Calculated properties

Ba<sub>2</sub>O<sub>2</sub>F<sub>2</sub> in C2/m, #12 by r2SCAN meta-GGA => enthalpy of formation -3.1 eV/atom
ScMg2Sn in P4/mmm by r2SCAN meta-GGA => enthalpy of formation -0.4 eV/atom
Cr2MnRu in Pmmm by r2SCAN meta-GGA => enthalpy of formation 0.0 eV/atom
NdKP<sub>4</sub>O<sub>12</sub> in C2/c, #15 by r2SCAN meta-GGA => enthalpy of formation -2.7 eV/atom
Mg5Zn in Pmma by r2SCAN meta-GGA => enthalpy of formation 0.0 eV/atom
Rh<sub>4</sub>HfSc<sub>5</sub> in P4/mmm, #123 by r2SCAN meta-GGA => enthalpy of formation -0.8 eV/atom
CaMgAl in Imma by r2SCAN meta-GGA => enthalpy of formation -0.2 eV/atom
UHg<sub>2</sub>KCl<sub>6</sub> in Fm-3m, #225 by r²SCAN+U => enthalpy of formation -1.5 eV/atom